DFT results

## Hf₃Mn₄Al (#166)
GGA-PBEsol results
mean atomic volume: 14.6 Å^3/atom

## Cr3Si-type V₃Ni, under uniaxial strain of -3% in the [111] direction, other dimensions fixed
r²SCAN results
electronic DOS in a window of about ±0.2 eV centered on the Fermi energy: 1.333 states/eV per atom
strain energy per atom: 12.24 meV per atom
uniaxial normal stress (compression negative): -10.59 GPa